{"formula": "MgCdHg2Te4", "sg": "P3m1, #156", "xc": "GGA-PBEsol", "energy of formation [eV per atom]": -0.36}
{"formula": "FeNi2Te4", "sg": "C2/m, #12", "xc": "PET-OMat-S (machine-learned potential)", "volume [Å³ per atom]": 20.1}
{"formula": "Ta6CrMo5", "sg": "Immm, #71", "xc": "r²SCAN", "density [g/cm³]": 13.71, "mean distance to the nearest neighbour [Å]": 2.750, "lattice constant a [Å]": 4.518, "lattice constant b [Å]": 6.391, "lattice constant c [Å]": 13.57, "mean distance from the Cr site to its 8 nearest neighbours [Å]": 2.748}
{"formula": "Rb2PuO2Cl4", "sg": "C2/m, #12", "case": "(001)-plane biaxial strain: +2.4%", "xc": "r²SCAN", "calculated band gap [eV]": 1.36}
{"formula": "La8In6AlTl", "sg": "Fmm2, #42", "xc": "GGA-PBEsol", "volume [Å³ per atom]": 31.3}
{"formula": "Cd2Pb3O8", "sg": "C2/m, #12", "xc": "PBE0", "calculated band gap [eV]": 2.10}
{"formula": "Ba2ZnO3", "sg": "P-3m1, #164", "xc": "HSE", "mean electron mass [electron masses]": 0.37}
{"formula": "Sn2BiSbS5", "sg": "Cmc2_1, #36", "xc": "GGA-PBEsol", "volume [Å³ per atom]": 24.9}
{"formula": "Te", "sg": "Pm-3m, #221", "case": "under an applied pressure of 1.5 GPa", "xc": "r²SCAN", "density of states within about 0.2 eV of the Fermi level [states/eV per atom]": 0.523, "mean Fermi velocity [10⁵ m/s]": 16.63}
{"formula": "BaSrHgSi", "sg": "F-43m, #216", "xc": "r²SCAN", "energy of formation [eV per atom]": -0.49}
{"formula": "HfZrSe6", "sg": "Pm, #6", "xc": "rev-vdW-DF2", "reflectance at 589 nm [%]": 35.40, "refractive index at 589 nm": 3.405, "extinction coefficient at 589 nm": 1.297, "refractive index at 193 nm": 1.559, "extinction coefficient at 193 nm": 2.240}
{"formula": "Sn6SiGe3", "sg": "Imm2, #44", "case": "under an applied pressure of 2 GPa", "xc": "HSE12", "volume [Å³ per atom]": 28.4}
{"formula": "Au2Ag2Sn3", "sg": "Amm2, #38", "xc": "GGA-PBEsol", "volume [Å³ per atom]": 21.3}
{"formula": "A15 Nb3Al", "sg": "Pm-3n, #223", "case": "under an applied pressure of 1.5 GPa", "xc": "MS1", "density of states within about 0.2 eV of the Fermi level [states/eV per atom]": 1.476}
{"formula": "Sn3HfS3Se5", "sg": "P3m1", "case": "-1% biaxial strain in the (0001) plane", "xc": "r2SCAN+rVV10", "median energy of the optical transitions [eV]": 4.971, "energy relative to the unstrained cell [meV/atom]": 2.451, "mean in-plane stress, positive in tension [GPa]": -1.543}
{"formula": "Sn2HfS6", "case": "sheet, with the lattice vectors of Sn2PtS6", "xc": "r²SCAN", "ionization potential [eV]": 6.92}
{"formula": "GdGaO3", "sg": "Pm-3m", "case": "on the lattice of LaGaO3", "xc": "r²SCAN", "largest spin moment on one atom [μB]": 6.756, "median energy of the optical transitions [eV]": 7.953}
{"formula": "Sc3CP", "sg": "Cmcm, #63", "xc": "r2SCAN+SOC", "volume [Å³ per atom]": 16.6}
{"formula": "CsKGa2Pb2", "sg": "P4mm", "xc": "HSEsol", "calculated band gap [eV]": 0.00}
{"formula": "Sn3Si3C4Ge2", "sg": "Cm, #8", "xc": "MACE-MPA-0 (machine-learned potential)", "bulk modulus [GPa]": 99}
{"formula": "AuAl8", "sg": "I4/mmm", "case": "-0.75% biaxial strain in the (100) plane", "xc": "r²SCAN", "lattice constant c [Å]": 3.946, "density [g/cm³]": 4.832, "mean distance to the nearest neighbour [Å]": 2.801, "shortest distance from Al to its first shell of neighbours [Å]": 2.794, "longest distance from Al to its first shell of neighbours [Å]": 2.856, "strain normal to the (100) plane [%]": 0.534}
{"formula": "CaMn2P2", "sg": "I4/mmm", "case": "+1% biaxial strain in the (001) plane", "xc": "GGA-PBEsol", "volume [Å³ per atom]": 14.5}
{"formula": "Sn6Pb5Si5", "sg": "P3m1, #156", "xc": "r²SCAN", "density of states within about 0.4 eV of the Fermi level [states/eV per atom]": 0.223}
{"formula": "W6SnPb", "sg": "Pm-3, #200", "xc": "MACE-MPA-0 (machine-learned potential)", "shear modulus (Hill average) [GPa]": 69.30, "Young's modulus (Hill average) [GPa]": 192.5, "elastic constant C11 [GPa]": 469.2, "elastic constant C12 [GPa]": 199.7, "elastic constant C44 [GPa]": 42.89, "Poisson's ratio (Hill average)": 0.389}